DFT results

We ran HSE06 on an interstitial hydrogen atom paired with a substitutional vanadium impurity at the silicon site in 4H-silicon carbide (4H polytype, charge +1, spin 1/2, on the quasi-cubic site of Si, about C1 symmetry, nucleus: C with 3 Si at 1.87 to 1.88 Å and 1 V at 1.92 Å, 1.92 Å from the atom with the most spin) and found that its A_iso(¹³C) is -14.5 MHz, its dipolar ¹³C hyperfine coupling constant T (A∥ = a_iso + 2T) is 2.27 MHz, its N↑ − N↓ in the atom's Voronoi cell is -0.010 electrons, its Ns↑ − Ns↓ in the atom's PAW sphere is -0.002 electrons and its spin-up minus spin-down p occupation in the atom's PAW sphere is -0.013 electrons.

We ran r²SCAN on HSE06 geometries on indium at a substitutional site (InC) in diamond (carbon) (charge +1, spin 1, about C3v symmetry, nucleus: C with 4 C at 1.52 to 1.55 Å, 2.28 Å from the atom with the most spin, mean of 6 alike) (remark: in a test radical the isotropic part was over 25% off the all-electron value) and found that its A_iso(¹³C) is 12.3 MHz and its dipolar ¹³C hyperfine coupling constant T (A∥ = a_iso + 2T) is 2.80 MHz.